Calculated properties

| Formula | Space group | Case | Functional | Remark | Result |
|---|---|---|---|---|---|
| clean Si(001)-2×1, with one P atom just under the site | - | reaction SiH2Cl2(g) → SiHCl2* + H* (dissociative adsorption) at the two atoms of one dimer (bare Si and bare Si), 2.36 nm² cell | RPBE//r²SCAN+rVV10 | not checked against measurements | adsorption energy of the reactant before it reacts (negative values mean binding) 0.19 eV; reaction energy from separated reactants to product -1.63 eV |
| full-Heusler Ni<sub>2</sub>HfSn | Fm-3m, #225 | - | PBEsol + Boltzmann transport with electron-phonon scattering | the same calculation in r2SCAN missed its lab check on Hall coefficients for a constant mean free path | normal Hall coefficient at 295 K (low field, negative for n-type conduction) 3.25 ×10⁻¹⁰ m³/C; phonon-limited Hall mobility μ<sub>H</sub> at 295 K 8.5 cm²/(V s) |
| NbNiB<sub>2</sub> (niobium nickel boride) | Pnma, #62 | DFT-r2SCAN optimised structure, b<sub>0</sub> < a<sub>0</sub> < c<sub>0</sub> | r²SCAN + spin-orbit coupling | - | Sharvin conductance per unit area through the (001) plane 0.195 ×10¹⁵ S/m²; Sharvin conductance per unit area through the (100) plane 0.428 ×10¹⁵ S/m²; Sharvin conductance per unit area through the (010) plane 0.358 ×10¹⁵ S/m²; Sharvin conductance per unit area through the (110) plane 0.349 ×10¹⁵ S/m²; Sharvin conductance per unit area through the (101) plane 0.370 ×10¹⁵ S/m²; Sharvin conductance per unit area through the (011) plane 0.341 ×10¹⁵ S/m² |
| rutile-type TiO<sub>2</sub>–SnO<sub>2</sub> superlattice with (001) interfaces | - | 1 and 3 cation planes in turn, stress-free, space group Cmmm, the ideal rutile cell's axes a ≤ b | PBEsol on r²SCAN+rVV10 geometries | this method missed its lab check | optical dielectric constant along the a axis 4.97; bb component of the electronic dielectric tensor 4.97; c-axis electronic dielectric constant 5.58 |
| O(ads) layer on Ni/Si-terminated NiSi(010) (unit cell with b < a < c) | - | cell cross-section 1.16 nm^2 | harmonic free energies on r²SCAN+rVV10//rev-vdW-DF2 | not checked against measurements; rough, and ignores reactions; a lower bound, as no denser layer was counted | steady coverage at thermodynamic equilibrium under 10 Pa O<sub>2</sub> at 200 °C 17.3 per nm²; steady coverage at thermodynamic equilibrium under 10 Pa O<sub>2</sub> at 300 °C 17.3 per nm²; steady coverage at thermodynamic equilibrium under 10 Pa O<sub>2</sub> at 400 °C 17.3 per nm² |
| a-InGaZnO (In:Ga:Zn = 4:1:1) | - | O atom (bonded to 4 In at 2.06 to 2.28 Å), pristine, quenched model 2 | HSE06 on r²SCAN geometries | such values missed their lab check; a learned potential made the glass; the sign means little, as η is near 1 | ¹⁷O NMR quadrupolar coupling parameter C_Q 2.56 MHz |
| tetragonal (P42/nmc) phase of HfO<sub>2</sub> doped with B on 6.25% of cation sites, with 1.56% of the O sites vacant for charge compensation | - | 0 GPa, Hf<sub>30</sub>B<sub>2</sub>O<sub>63</sub> quasirandom supercell, single configuration | DFT-r2SCAN | the same calculation in r2SCAN+rVV10 missed its lab check; the tetragonal cell is distorted, and is tetragonal only on average | one third of the trace of the static dielectric tensor at fixed strain 27.6; minimum principal value of the static relative permittivity tensor at fixed strain 20.1; intermediate principal low-frequency dielectric constant at constant strain, ionic plus electronic 28.9; largest principal low-frequency dielectric constant, clamped (fixed strain) 33.9 |
| anatase TiO2 | I41/amd | vacancy of Ti, charge 0, spin 1, about C1 symmetry, nucleus: Ti with 6 O at 1.77 to 2.47 Å, 3.36 Å from the atom with the most spin | r²SCAN on HSE06 geometries | the state is in doubt | ⁴⁷Ti quadrupolar coupling constant 52.9 MHz; atomic spin population (Voronoi partitioning) 0.004 electrons |